At the r2SCAN+rVV10 level, the ligand transfer F* + AlCl(CH3)2 → CH3* + AlFCl(CH3), which hands CH3 to a top Zr atom (originally bonded to 5 F and 3 O; already with 1 CH3 in place of as many F) on m-ZrO2(-111) fluorinated to 18.0 F per nm² (cell area 1.33 nm²) (remark: the starting surface has a lower form; the surface is metastable, as it has a lower form) shows a d(C–Zr) of the new bond in the product of 2.67 angstrom.